First-principles data

Calculations on FeMnPtPd2Ni3 (space group Pm) (at 1.5 GPa) with PBEsol yield a lattice parameter a of 4.537 Å, a cell length b of 2.657 Å, a c of 8.536 Å, a D_calc of 11.43 g/cm3, a ⟨dNN⟩ of 2.537 Å and a shortest center-to-vertex distance in the Fe coordination polyhedron of 2.557 Å.
With HISS, we obtain for Sr2Pd2Ag (space group C2/c, monoclinic) a theoretical bandgap energy of 0.0 eV.